First-principles data

## ordered InTe0.5S2.5 (P1, No. 1)
r2SCAN0 results
calculated band gap: 3.54 eV